DFT results

compound	case	functional	remark	result
clean Ru(0001)	reaction Ru(tmm)(CO)3 → Ru(tmm)(CO)2* + CO* (Ru(tmm)(CO)3 = tricarbonyl(trimethylenemethane)ruthenium) at a full inhibitor layer of trimethoxy(propyl)silane (bound by Si(nPr)(OMe)3 → SiC6H15O3* + ½ H2; 1.9 per nm²), less one molecule per cell,, 1.57 nm² surface unit cell, gas-phase pressure of 10 Pa	transition-state theory on rev-vdW-DF2//r2SCAN+rVV10	not checked against measurements; other bonds change too; with estimated vibrations	log10 of the site-normalized net reaction rate in s⁻¹ at 150 °C, with competing channels neglected 4.2; log10 of the site-normalized net reaction rate in s⁻¹ at 250 °C, with competing channels neglected 4.2; log10 of the site-normalized net reaction rate in s⁻¹ at 350 °C, with competing channels neglected 4.1
β-Si3N4(0001) with 6.0 OH and 6.0 NH per nm², carrying the product of Mo(CO)6 → Mo(CO)5* + CO	reaction Mo(CO)5* + H2 → Mo(CO)5(H2) (which leaves the surface), 1.50 nm² surface unit cell, gas-phase pressure of 10 Pa	transition-state theory on ωB97M-V//r2SCAN+rVV10	not checked against measurements; the saddle may be that of another motion; the slab has a lower form	log10 of the site-normalized net reaction rate in s⁻¹ at 150 °C, with competing channels neglected -2.1; log10 of the site-normalized net reaction rate in s⁻¹ at 250 °C, with competing channels neglected -0.8; log10 of the site-normalized net reaction rate in s⁻¹ at 350 °C, with competing channels neglected 0.1; log10 of the site-normalized net reaction rate in s⁻¹ at 450 °C, with competing channels neglected 0.7
clean W(110)	reaction HfCp(NMe2)3 → C11H22HfN3* + H* (by C-H scission; HfCp(NMe2)3 = (cyclopentadienyl)tris(dimethylamido)hafnium) at a full inhibitor layer of diethyl sulfide (bound by Et2S → C2H5S* + C2H5*; 2.7 per nm²), less one molecule per cell,, 1.48 nm² surface unit cell, gas-phase pressure of 10 Pa	transition-state theory on r2SCAN+rVV10	not checked against measurements; an unconfirmed saddle; assumes that the H is carried off; the inhibitors move aside, over an unknown barrier; with estimated vibrations	log10 of the site-normalized net reaction rate in s⁻¹ at 150 °C, with competing channels neglected 2.9; log10 of the site-normalized net reaction rate in s⁻¹ at 250 °C, with competing channels neglected 1.0; log10 of the site-normalized net reaction rate in s⁻¹ at 350 °C, with competing channels neglected -0.3
clean Mo(110)	reaction Mo(C6H6)2 → C12H11Mo* + H* (by C-H scission) at a full inhibitor layer of butanethiol (bound by BuSH → C4H9S* + ½ H2; 5.9 per nm²), 1.54 nm² surface unit cell, gas-phase pressure of 10 Pa	transition-state theory on optB88-vdW//r2SCAN+rVV10	not checked against measurements; a structure isn't fully relaxed; from a constrained structure, not a true saddle; the final products' energy is unknown; the inhibitors move aside, over an unknown barrier; with estimated vibrations	log10 of the site-normalized net reaction rate in s⁻¹ at 150 °C, with competing channels neglected -77.0; log10 of the site-normalized net reaction rate in s⁻¹ at 250 °C, with competing channels neglected -62.4; log10 of the site-normalized net reaction rate in s⁻¹ at 350 °C, with competing channels neglected -52.5
bare TiN(100)	reaction Ru(dmbd)(CO)3 → Ru(CO)3* + dmbd* (Ru(dmbd)(CO)3 = tricarbonyl(2,3-dimethylbutadiene)ruthenium) at a full inhibitor layer of acetic acid (bound by AcOH → C2H3O2* + ½ H2; 5.6 per nm²), 1.78 nm² cell, gas at 10 Pa	transition-state theory on r2SCAN+rVV10	not checked against measurements; from a constrained structure, not a true saddle; its electronic state is in doubt; the final products' energy is unknown; with estimated vibrations	log10 of the site-normalized net reaction rate in s⁻¹ at 150 °C, with competing channels neglected -49.4; log10 of the site-normalized net reaction rate in s⁻¹ at 250 °C, with competing channels neglected -40.6; log10 of the site-normalized net reaction rate in s⁻¹ at 350 °C, with competing channels neglected -34.6
amorphous HfO2 surface bearing 6.7 OH groups per nm²	reaction O-H* + HfCp(NMe2)3 → O-Hf(C5H5)(NMe2)2* + HNMe2 (HfCp(NMe2)3 = (cyclopentadienyl)tris(dimethylamido)hafnium) at a full inhibitor layer of aniline (bound by aniline + OH* → C6H6N* + H2O; 4.2 per nm²), 1.19 nm² surface unit cell, gas-phase pressure of 10 Pa	transition-state theory on optB88-vdW//r2SCAN+rVV10	not checked against measurements; a spectator ligand has slipped on or left its metal; a surface atom is drawn up, over an unknown barrier; an unconfirmed saddle; one patch of a glass that a learned potential made; with estimated vibrations	log10 of the site-normalized net reaction rate in s⁻¹ at 150 °C, with competing channels neglected -21.7; log10 of the site-normalized net reaction rate in s⁻¹ at 250 °C, with competing channels neglected -18.9; log10 of the site-normalized net reaction rate in s⁻¹ at 350 °C, with competing channels neglected -17.0
amorphous WO3 slab with a surface OH density of 4.1 per nm², modeling the native oxide on tungsten	reaction Hf(NEtMe)4 → Hf(NEtMe)3* + NEtMe* (Hf(NEtMe)4 = tetrakis(ethylmethylamido)hafnium), 1.46 nm² surface unit cell, gas-phase pressure of 10 Pa	transition-state theory on rev-vdW-DF2//r2SCAN+rVV10	this method missed its lab check on sticking probabilities; crowded by its periodic images; from a constrained structure, not a true saddle; one patch of a glass that a learned potential made; the product can fall back, so it assumes a further step that takes 1 s; with estimated vibrations	log10 of the site-normalized net reaction rate in s⁻¹ at 150 °C, with competing channels neglected 3.9; log10 of the site-normalized net reaction rate in s⁻¹ at 250 °C, with competing channels neglected 0.1; log10 of the site-normalized net reaction rate in s⁻¹ at 350 °C, with competing channels neglected -2.8; log10 of the site-normalized net reaction rate in s⁻¹ at 450 °C, with competing channels neglected -4.9
methylated amorphous SiO2 (a model of SiOCH), with 2.8 Si-CH3 and 1.4 OH per nm², carrying the product of C-H* + RuO4 → C-(RuO4·H)*	reaction RuO2(OH)(μ-O)* + H2 → RuHO(OH)2(μ-O)*, 1.45 nm² surface unit cell, gas-phase pressure of 10 Pa	transition-state theory on ωB97M-V//r2SCAN+rVV10	not checked against measurements; one patch of a glass that a learned potential made; the product can fall back, so it assumes a further step that takes 1 s; the slab may have a lower form	log10 of the site-normalized net reaction rate in s⁻¹ at 150 °C, with competing channels neglected -12.7; log10 of the site-normalized net reaction rate in s⁻¹ at 250 °C, with competing channels neglected -9.8; log10 of the site-normalized net reaction rate in s⁻¹ at 350 °C, with competing channels neglected -7.8; log10 of the site-normalized net reaction rate in s⁻¹ at 450 °C, with competing channels neglected -6.4
clean Cu(111)	reaction HBpin → C6H12BO2* + H* (by C-H scission; HBpin = pinacolborane), 0.88 nm² surface unit cell, gas-phase pressure of 10 Pa	transition-state theory on optB88-vdW//r2SCAN+rVV10	r2SCAN+rVV10 missed its lab check on sticking probabilities; assumes that the H is carried off; with estimated vibrations	log10 of the site-normalized net reaction rate in s⁻¹ at 150 °C, with competing channels neglected -9.9; log10 of the site-normalized net reaction rate in s⁻¹ at 250 °C, with competing channels neglected -7.9; log10 of the site-normalized net reaction rate in s⁻¹ at 350 °C, with competing channels neglected -6.5; log10 of the site-normalized net reaction rate in s⁻¹ at 450 °C, with competing channels neglected -5.5
amorphous Al2O3 surface bearing 7.2 OH groups per nm²	reaction MoOF4 → MoOF3* + F* at a full inhibitor layer of (dimethylamino)trimethylsilane (bound by SiMe3(NMe2) + H* → SiC3H9* + C2H7N; 2.7 per nm²), 1.11 nm² surface unit cell, gas-phase pressure of 10 Pa	transition-state theory on optB88-vdW//r2SCAN+rVV10	not checked against measurements; from a constrained structure, not a true saddle; one patch of a glass that a learned potential made; the product can fall back, so it assumes a further step that takes 1 s; the slab has a lower form; with estimated vibrations	log10 of the site-normalized net reaction rate in s⁻¹ at 250 °C, with competing channels neglected -12.3; log10 of the site-normalized net reaction rate in s⁻¹ at 400 °C, with competing channels neglected -12.7; log10 of the site-normalized net reaction rate in s⁻¹ at 550 °C, with competing channels neglected -12.9
amorphous TiO2 surface bearing 4.1 OH groups per nm²	reaction O-H* + Hf(NMe2)4 → O-Hf(NMe2)3* + HNMe2 (Hf(NMe2)4 = tetrakis(dimethylamido)hafnium) at a full inhibitor layer of acetylacetone (enol) (bound by Hacac + OH* → C5H7O2* + H2O; 2.0 per nm²), 1.46 nm² surface unit cell, gas-phase pressure of 10 Pa	transition-state theory on rev-vdW-DF2//r2SCAN+rVV10	not checked against measurements; one patch of a glass that a learned potential made; with estimated vibrations	log10 of the site-normalized net reaction rate in s⁻¹ at 150 °C, with competing channels neglected -5.4; log10 of the site-normalized net reaction rate in s⁻¹ at 250 °C, with competing channels neglected -5.7; log10 of the site-normalized net reaction rate in s⁻¹ at 350 °C, with competing channels neglected -5.9